Computed values

wurtzite ZnO in P63mc, Tc on Zn's site, charge +1, spin 2, about Cs symmetry, nucleus: Tc with 5 O at 2.05 to 2.19 Å, part of the defect and with the most spin | PBEsol on HSE06 geometries (remark: transition-metal guests' couplings missed their lab check; the orbital term is left out, and may be large) | a<sub>iso</sub> for technetium-99: -141 MHz | ⁹⁹Tc dipolar hyperfine constant b (A∥ = a + 2b): -24.8 MHz